DFT results

With rev-vdW-DF2, we obtain for H atom adsorbed on Ir(111) at an I precoverage of 2.9 nm⁻² (supercell area of 1.03 nm²) a nearest surface Ir distance from adsorbate H of 1.60 angstrom.